{"compound": "NaSc36As32Te8", "space_group": "R-3m", "method": "r2SCAN+rVV10", "mass density [g cm⁻³]": 4.92, "formation energy with respect to competing phases [meV atom⁻¹]": 29, "E_coh [eV atom⁻¹]": 5.05, "DOS(E_F) [per eV per atom]": 0.15}
{"compound": "monoclinic Ca2BeZn3P4", "space_group": "#11", "system": "(301) surface plane", "method": "r2SCAN meta-GGA", "specific surface energy [J/m²]": 0.64}
{"compound": "ZnAl2SiN4", "space_group": "Cmc21", "method": "r2SCAN meta-GGA", "computed E_g [eV]": 3.95}
{"compound": "YNiF5", "space_group": "C2/c", "method": "r2SCAN+U", "mass density [g cm⁻³]": 4.03, "formation energy with respect to competing phases [meV atom⁻¹]": 69}